formula	space group	case	functional	remark	result
CGe₂Si₂Zr	Imm2	-	TPSS	doubtful	density of states within about 0.4 eV of the Fermi level 0.394 states/eV per atom
Hg2Zn2TeSSe2	R3m	1 + 1 superlattice	Stillinger-Weber (force field)	-	shear modulus (Hill average) 24.30 GPa; Young's modulus (Hill average) 65.07 GPa; elastic constant C11 103.3 GPa; elastic constant C12 51.61 GPa; elastic constant C13 48.06 GPa; elastic constant C33 103.5 GPa
GeSSeSn	Cm	(4,4) superlattice	r2SCAN	doubtful: it includes the strain energy of another functional's geometry	formation energy -0.3 eV per atom
Al₂LaO₆Y	R32	(1,1) superlattice	PBEsol	-	density 5.998 g/cm³; mean distance to the nearest neighbour 1.983 Å; lattice constant a 5.309 Å; lattice constant c 12.85 Å; mean distance from La to its 12 nearest neighbours 2.658 Å; mean distance from Y to its 12 nearest neighbours 2.651 Å